DFT results

When InBr(010) deposited on InGaAs2(100) [zincblende (110)] is calculated with r2SCAN+rVV10 with HSE06 band edges, the valence band offset ΔEv (positive if lower in InGaAs2) is -0.0568 eV and the conduction band offset ΔEc (positive if lower in InGaAs2) is 0.690 eV.
We ran r2SCAN+rVV10 with HSE06 band edges on Ca3SnO(100) deposited on ZnSiN2(100) and found that its valence band offset ΔEv (positive if lower in ZnSiN2) is 3.70 eV and its conduction band offset ΔEc (positive if lower in ZnSiN2) is -0.940 eV.